{"compound": "Y₄Mn₃I", "space_group": "I4/mmm", "method": "DFT-PBE", "crystal density [g/cm3]": 5.63, "cohesive energy [eV/atom]": 3.56, "electronic density of states at the Fermi level N(EF) [per eV per atom]": 1.22}
{"compound": "Ta₆W₄Al₅", "space_group": "Cmmm", "method": "DFT-PBE", "crystal density [g/cm3]": 13.17, "decomposition energy (negative if stable) [meV per atom]": 38, "cohesive energy [eV/atom]": 6.81, "electronic density of states at the Fermi level N(EF) [per eV per atom]": 0.63}
{"compound": "CaPd2Ge2", "space_group": "I4/mmm", "method": "DFT-r2SCAN", "crystal density [g/cm3]": 7.05, "decomposition energy (negative if stable) [meV per atom]": -34, "cohesive energy [eV/atom]": 4.34, "electronic density of states at the Fermi level N(EF) [per eV per atom]": 0.50}
{"compound": "LiSiBO₄", "space_group": "P1", "method": "DFT-r2SCAN", "crystal density [g/cm3]": 2.77, "decomposition energy (negative if stable) [meV per atom]": -6, "cohesive energy [eV/atom]": 6.17}
{"compound": "V4MoC5", "space_group": "I4/m", "method": "DFT-r2SCAN", "crystal density [g/cm3]": 6.48, "decomposition energy (negative if stable) [meV per atom]": 117, "cohesive energy [eV/atom]": 6.64, "electronic density of states at the Fermi level N(EF) [per eV per atom]": 0.55}
{"compound": "CsCa₂H₅", "space_group": "I4/mcm", "method": "DFT-r2SCAN", "crystal density [g/cm3]": 2.50, "decomposition energy (negative if stable) [meV per atom]": 40, "cohesive energy [eV/atom]": 2.60}
{"compound": "RbBa₂Br₅", "space_group": "I4/mcm", "method": "r2SCAN+rVV10", "crystal density [g/cm3]": 4.50, "decomposition energy (negative if stable) [meV per atom]": 31, "cohesive energy [eV/atom]": 3.97}
{"compound": "selenium oxydibromide (SeOBr₂)", "space_group": "P2₁/c", "method": "r2SCAN+D4", "crystal density [g/cm3]": 3.70, "decomposition energy (negative if stable) [meV per atom]": 30, "lab value": "SeOBr2 (phase not stated): density = 3.5 g/cm³"}
{"compound": "Ti₆Al₂CO", "space_group": "P4/mnc", "method": "DFT-r2SCAN", "crystal density [g/cm3]": 4.35, "cohesive energy [eV/atom]": 5.57, "electronic density of states at the Fermi level N(EF) [per eV per atom]": 0.81}
{"compound": "Cu₃Co₂ScO₈", "space_group": "R3̄m", "method": "DFT-r2SCAN", "crystal density [g/cm3]": 5.49, "decomposition energy (negative if stable) [meV per atom]": 123, "cohesive energy [eV/atom]": 4.80, "electronic density of states at the Fermi level N(EF) [per eV per atom]": 0.53}
{"compound": "TcClF3", "space_group": "P-4n2", "method": "DFT-r2SCAN", "crystal density [g/cm3]": 3.29, "decomposition energy (negative if stable) [meV per atom]": 23, "cohesive energy [eV/atom]": 4.04}
{"compound": "Rb2Na3(N3)5", "space_group": "P-1", "method": "DFT-PBEsol", "crystal density [g/cm3]": 2.17}
{"compound": "MgPd₂Pb", "space_group": "Fm3̄m", "method": "DFT-r2SCAN", "crystal density [g/cm3]": 10.39, "decomposition energy (negative if stable) [meV per atom]": 38, "cohesive energy [eV/atom]": 3.65, "electronic density of states at the Fermi level N(EF) [per eV per atom]": 0.40}
{"compound": "Lu₅As₃P", "space_group": "P4/nmm", "method": "DFT-r2SCAN", "crystal density [g/cm3]": 9.30, "decomposition energy (negative if stable) [meV per atom]": 65, "cohesive energy [eV/atom]": 5.20, "electronic density of states at the Fermi level N(EF) [per eV per atom]": 0.24}
{"compound": "kappa-Hf₉Mo₄Ni", "method": "DFT-r2SCAN", "crystal density [g/cm3]": 12.43, "decomposition energy (negative if stable) [meV per atom]": -39, "cohesive energy [eV/atom]": 6.21, "electronic density of states at the Fermi level N(EF) [per eV per atom]": 0.86}
{"compound": "Sr₂MnGeO₆", "space_group": "Fm3̄m", "method": "DFT-r2SCAN", "crystal density [g/cm3]": 6.03, "decomposition energy (negative if stable) [meV per atom]": 63, "cohesive energy [eV/atom]": 5.29}
{"compound": "Ba₅Mn₆C₂P₆", "space_group": "I4/mmm", "method": "DFT-r2SCAN", "crystal density [g/cm3]": 4.70, "decomposition energy (negative if stable) [meV per atom]": 56, "cohesive energy [eV/atom]": 4.27, "electronic density of states at the Fermi level N(EF) [per eV per atom]": 0.45}
{"compound": "YF3", "space_group": "Pm-3m", "method": "DFT-PBE", "crystal density [g/cm3]": 2.88, "decomposition energy (negative if stable) [meV per atom]": -913, "cohesive energy [eV/atom]": 6.03, "lab value": "YF3 (Pnma): density = 5.069 g/cm³, cohesive energy = 6.14 eV per atom (heats of formation)"}
{"compound": "YPdSb", "space_group": "P6₃mc", "method": "DFT-r2SCAN", "crystal density [g/cm3]": 7.80, "decomposition energy (negative if stable) [meV per atom]": 56, "cohesive energy [eV/atom]": 4.78, "electronic density of states at the Fermi level N(EF) [per eV per atom]": 0.07}
{"compound": "MnFe₂As₃", "space_group": "P6₃/mmc", "method": "DFT-r2SCAN", "crystal density [g/cm3]": 6.91, "cohesive energy [eV/atom]": 3.69, "electronic density of states at the Fermi level N(EF) [per eV per atom]": 0.435}
{"compound": "Hg₃Nb₂Se₄", "space_group": "Imm2", "method": "DFT-r2SCAN", "crystal density [g/cm3]": 8.48, "decomposition energy (negative if stable) [meV per atom]": 8, "cohesive energy [eV/atom]": 3.37, "electronic density of states at the Fermi level N(EF) [per eV per atom]": 0.31}
{"compound": "double perovskite strontium yttrium ruthenate", "method": "r2SCAN+rVV10", "crystal density [g/cm3]": 5.65, "cohesive energy [eV/atom]": 5.99}
{"compound": "Li₆AlP₃", "space_group": "Cm", "method": "LAK", "crystal density [g/cm3]": 1.79, "decomposition energy (negative if stable) [meV per atom]": 34}
{"compound": "CaMnGe", "space_group": "P4/nmm", "method": "DFT-r2SCAN", "crystal density [g/cm3]": 4.34, "decomposition energy (negative if stable) [meV per atom]": -93, "cohesive energy [eV/atom]": 3.68}
{"compound": "Ac₂NiAlO₆", "space_group": "I4/mmm", "method": "r2SCAN+U", "crystal density [g/cm3]": 8.97, "decomposition energy (negative if stable) [meV per atom]": 38}
{"compound": "CsSr₂ReO₆", "space_group": "P2₁", "method": "DFT-r2SCAN", "crystal density [g/cm3]": 6.25, "cohesive energy [eV/atom]": 5.36}
{"compound": "γ-zirconium monohydride", "method": "DFT-r2SCAN", "crystal density [g/cm3]": 5.84, "decomposition energy (negative if stable) [meV per atom]": -13, "electronic density of states at the Fermi level N(EF) [per eV per atom]": 0.44}
{"compound": "LiLa₂P₂", "space_group": "P4/nmm", "method": "DFT-r2SCAN", "crystal density [g/cm3]": 4.82, "cohesive energy [eV/atom]": 4.70, "electronic density of states at the Fermi level N(EF) [per eV per atom]": 0.31}
{"compound": "double perovskite LiBa₂IO₆", "method": "DFT-PBE", "crystal density [g/cm3]": 5.91, "cohesive energy [eV/atom]": 4.35}
{"compound": "C₁₇F₄", "space_group": "P3m1", "method": "r2SCAN+rVV10", "crystal density [g/cm3]": 2.03, "cohesive energy [eV/atom]": 6.88, "electronic density of states at the Fermi level N(EF) [per eV per atom]": 0.004}
{"compound": "Tl₃AgTe₂", "space_group": "P2₁/m", "method": "r2SCAN+rVV10", "crystal density [g/cm3]": 8.86, "decomposition energy (negative if stable) [meV per atom]": 7, "cohesive energy [eV/atom]": 2.83}
{"compound": "MgV₂B₆", "space_group": "P6/mmm", "method": "DFT-r2SCAN", "crystal density [g/cm3]": 4.32, "cohesive energy [eV/atom]": 5.91, "electronic density of states at the Fermi level N(EF) [per eV per atom]": 0.25}